DFT results

An O atom (bonded to 1 In, 1 Ga and 1 Zn; 3.31 Å from the defect) at an O vacancy (charge 0; the missing O was bonded to 2 In, 1 Ga and 1 Zn; nearest metals Ga at 1.5 Å, Zn at 2.2 Å, In at 2.3 Å, In at 2.8 Å and Ga at 3.3 Å) in amorphous phase of InGaZnO4 (270 K/ps quench) was studied in HSE06 on r2SCAN geometries (remark: such values missed their lab check; a learned potential made the glass), where its nuclear quadrupole coupling constant C_Q of ¹⁷O equals 4.87 MHz.